{"formula": "a-InGaZnO4", "case": "Zn atom (neighbours O at 1.99, 1.99, 1.99 and 2.00 Å; nearest metal Zn at 2.81 Å; 4.59 Å from the defect) at an O vacancy (charge +1; the missing O was bonded to 1 In, 1 Ga and 2 Zn; nearest metals Ga at 1.9 Å, Zn at 2.3 Å, In at 2.4 Å, Zn at 2.4 Å and In at 3.6 Å)", "xc": "r²SCAN", "remark": "a learned potential made the glass; it may ionize in a larger cell; this form is never the stable one in HSE06", "s contribution to the local spin moment in the PAW sphere [electrons]": 0.004, "p contribution to the atom's net spin in its projector augmented-wave (PAW) sphere [electrons]": 0.003, "d contribution to the atomic spin moment inside the PAW sphere [electrons]": 0.001}